{"compound": "Ca3PbSe4", "space_group": "P4/mmm", "method": "r2SCAN", "formation energy [eV per atom]": -1.9}
{"compound": "cubic Ni-In-Sn compound Ni2InSn3", "space_group": "Pn-3m", "method": "PBEsol", "formation energy [eV per atom]": -0.2}
{"compound": "rhombohedral Au-Cu compound Au3Cu2", "space_group": "R-3m", "method": "r2SCAN+SOC", "remark": "doubtful: it includes the strain energy of another functional's geometry", "formation energy [eV per atom]": 0.0}
{"compound": "rhombohedral Mg5SSeTe3", "space_group": "R3m", "method": "r2SCAN", "formation energy [eV per atom]": -1.2}
{"compound": "tetragonal Y2SbO2", "space_group": "I4/mmm", "method": "PBEsol", "formation energy [eV per atom]": -2.8}
{"compound": "Sc3TiAl2O9", "space_group": "P-3m1", "method": "PBEsol", "formation energy [eV per atom]": -3.0}
{"compound": "monoclinic CCl3F3Ge", "space_group": "C2/m", "method": "PET-MAD-S 1.6+D3(BJ) (machine-learned potential)", "formation energy [eV per atom]": -1.4}
{"compound": "rhombohedral NiTe2 (nickel ditelluride)", "space_group": "R-3m", "method": "LDA", "remark": "doubtful: it includes the strain energy of another functional's geometry", "formation energy [eV per atom]": -0.1, "observed": "NiTe2 (P-3m1): formation enthalpy = -0.304 eV/atom (298 K)"}